At the r2SCAN+rVV10 level, a gain peak (mostly the bend of NH bonded to two Si; the higher in wavenumber of 2 such) in the infrared difference spectrum (after less before, reacting groups only, field normal to the surface, 20 cm-1 line width) of the step N-H* + Si(nPr)Cl3 → N-Si(nPr)Cl2* + HCl on NH2/NH-terminated β-Si3N4(0001) (6.0 NH2 nm⁻², 6.0 NH nm⁻²) (1.5 nm² cell) (remark: such values missed their lab check in r2SCAN+rVV10; the product may have lower forms) shows a harmonic frequency of 1297 cm^-1.
At the r2SCAN level, a defect pair of an yttrium dopant on a hafnium site and a carbon dopant on an oxygen site in monoclinic hafnia (charge +3, at a 3-fold site of O, C1 symmetry, local vibrational mode: the highest of 2, mainly a stretch of O-C) (remark: its lab check passed, but had no case like this) shows a harmonic vibrational frequency of 1372 cm^-1, a vibrational frequency in the harmonic approximation with the defect's C labelled as ¹³C rather than ¹²C of 1336 cm^-1 and a harmonic frequency ω with an O atom 1.29 Å away from the defect's C labeled as ¹⁸O instead of ¹⁶O of 1354 cm^-1.
According to PBEsol at r2SCAN's lattice, a defect pair of a vanadium dopant on a silicon site and a silicon antisite on the carbon site in 4H-silicon carbide in P6_3mc (4H polytype, charge +2, Cs symmetry, local vibrational mode: the highest of 5, mainly a stretch of C-Si) (remark: may lie within the host's longitudinal optical band) has a harmonic vibrational frequency of 973 cm^-1.
At the PBEsol level, the band of the scissor of SiH2 bonded to C and Si (mixed with the antisymmetric deformation of SiH3 bonded to Si; one mode per cell) at the reacting site after the step Si2H6(g) → Si2H5* + H* (at the two atoms of one dimer (bare Si and bare C)) on clean (2 × 1) Si(001) surface (2.4 nm² cell) (remark: the product may have lower forms) shows a harmonic frequency of 839 cm^-1.
According to r2SCAN, N on O's site next to a vacancy of Sc in cubic Sc2O3 in Ia-3 (charge +2, C1 symmetry, local vibrational mode: the highest of 3) (remark: its lab check passed, but had no case like this) has a harmonic vibrational frequency of 1331 cm^-1, a harmonic vibrational frequency with the defect's ¹⁴N replaced by ¹⁵N of 1308 cm^-1 and a harmonic frequency ω with an O atom 1.26 Å away from the defect's N labeled as ¹⁸O instead of ¹⁶O of 1307 cm^-1.
According to r2SCAN, S on O's site next to interstitial H in α-quartz SiO2 in P3221 (charge -1, C1 symmetry, local vibrational mode: the only one, mainly a stretch of Si-H) has a harmonic vibrational frequency of 2234 cm^-1, a harmonic vibrational frequency of the deuterated defect (H → D) of 1602 cm^-1 and a wavenumber ν̃ in the harmonic approximation (Si-30 replacing one Si-28 atom 1.48 Å away from the defect's H) of 2233 cm^-1.
According to PBEsol, the band of the rock of CH3 bonded to Si (mixed with the antisymmetric Si-C stretch of CH3 bonded to Si; the 2nd highest in wavenumber of 3 such; 2 modes per cell) at the reacting site after the step O-H* + SiMe3(NMe2) → O-SiMe3* + HNMe2 on germanium (100)-(2×1) surface with one OH group and one hydrogen atom per dimer and the groups lined up on one side of the row (1.3 nm² cell) (remark: the product may have lower forms) has an intensity-weighted mean harmonic frequency of 734 cm^-1.
According to ωB97X-D3(BJ), gaseous TaBr2⁺ (triplet, cation of: tantalum dibromide) has a harmonic frequency 1 of 3 (lowest to highest) of 60 cm^-1, a harmonic frequency 2 of 3 (lowest to highest) of 310 cm^-1 and a harmonic frequency 3 of 3 (lowest to highest) of 336 cm^-1.